Within HSE06, LiZnPO4 in I-4, no. 82 is found to have a calculated maximum bandgap in the neighbourhood of the Fermi energy of 6.245 eV and a calculated ε(lowest unoccupied) − ε(highest occupied) of 6.245 eV. Within PBEsol, the (010) face of cotunnite HfO2 (4.9 Å film) is found to have a surface formation energy of 1.06 J/m².